Simulation summary

gas-phase dissociation ZnMe(vinyl) → Zn(vinyl) + CH3
functional: ωB97M-V//ωB97X-D3(BJ)
remark: not checked against measurements
bond dissociation energy at 0 K: 3.22 eV

an isolated pair of neutral Sr and Hf atoms, lowest electronic state found, classical scattering by the repulsive part of the potential, by centre-of-mass energy
functional: scalar-relativistic MP2
remark: not checked against measurements
momentum-transfer cross section (at 100 eV): 5.06 Å²
momentum-transfer cross section (at 300 eV): 3.21 Å²
momentum-transfer cross section (at 1000 eV): 1.81 Å²
momentum-transfer cross section (at 3000 eV): 1.01 Å²

amorphous ternary oxide containing gallium and zinc in a mole ratio of 1 to 2, O atom (neighbours Zn at 1.89 Å (which has 4 O), Zn at 1.98 Å (4 O), Ga at 2.01 Å (4 O), Zn at 2.12 Å (4 O); 2.99 Å from the defect) at an O vacancy (charge +1; the missing O was bonded to 1 Ga and 3 Zn; nearest metals Ga at 2.0 Å, Zn at 2.1 Å, Zn at 2.3 Å, Zn at 2.4 Å and Zn at 3.5 Å)
functional: DFT-r2SCAN
remark: a learned potential made the glass; this form is never the stable one in HSE06
net s spin on the atom (in its PAW sphere): 0.007 electrons
net p spin on the atom (in its PAW sphere): 0.036 electrons

Si-rich a-SiN:H with 13 at.% H (Si52N56H16 model), reaction Si-Si + HF → Si-F + H-Si of one molecule with one Si-Si bond, attack at Si bearing 2 N and 2 Si, leaving Si bearing 1 N and 3 Si at 109°, 112° and 126° to the reacting bond, one 2.6 Å bond chosen for low transition-state energy
functional: r2SCAN on r2SCAN+rVV10 geometries
remark: not checked against measurements; the glass is a bond-switching model
energy of the molecule beside the bond before it reacts (relative to the free gas and the empty glass): -0.58 eV